Simulation summary

the gas-phase reaction ZnEtCl → ZnHCl + C2H4 was studied in ωB97M(2)//PBE0-D3(BJ) (remark: not checked against measurements), where its 298 K reaction enthalpy equals 109.6 kJ/mol.
Within r²SCAN-D4//PBE0-D3(BJ), the gas-phase reaction TaBr4 → TaBr3 + Br (remark: not checked against measurements; a ground state's spin is unsure) is found to have a ΔHr(T = 298 K) of 376.5 kJ/mol.
Within r²SCAN-D4//PBE0-D3(BJ), the gas-phase reaction SiF3(NiPr2) → SiHF3 + iPrN=CMe2 (remark: not checked against measurements) is found to have a 298 K reaction enthalpy of 142.0 kJ/mol.
Within r²SCAN-D4//PBE0-D3(BJ), the gas-phase reaction HfBr4 + H2O → HfBr3(OH) + HBr (remark: not checked against measurements) is found to have a 298 K reaction enthalpy of 9.9 kJ/mol.
Within ωB97M-V//PBE0-D3(BJ), the gas-phase reaction Ir(dmap)3 + H2O → Ir(OH)(dmap)2 + Hdmap (dmap: 1-dimethylamino-2-propoxo) (remark: not checked against measurements) is found to have a 298 K reaction enthalpy of 64.0 kJ/mol, a G(products) − G(reactants) at 298 K and 1 bar of 37 kJ/mol, a G(products) − G(reactants) at 500 K and 1 bar of 20 kJ/mol and a G(products) − G(reactants) at 700 K and 1 bar of 4 kJ/mol.
Within rev-vdW-DF2//PBE0-D3(BJ), the gas-phase reaction cyclo[C(CHCH2)CHCHCHCHCH] → cyclo[C(CCH2)CHCHCHCHCH] + H is found to have a ΔHr(T = 298 K) of 413.3 kJ/mol.
Within PW6B95-D3(BJ)//ωB97X-D3(BJ), the gas-phase reaction Si(CH3)3(NHSi(CH3)3) + cyclo[CH2SiH2CH2SiH2] → Si(CH3)3(CH2SiH2CH2SiH2NHSi(CH3)3) (second reactant: a molecular model of a carbosilane ring of two Si; surface modeled: a low-k organosilicate) (remark: not checked against measurements) is found to have a ΔHr(T = 298 K) of -87.4 kJ/mol.
the gas-phase reaction BMe2(OMe) → BHMe2 + HCHO was studied in PBE0-D3(BJ) (remark: not checked against measurements), where its 298 K reaction enthalpy equals 239.4 kJ/mol and its ΔS of reaction at T = 298 K and p = 1 bar equals 161 J/(mol K).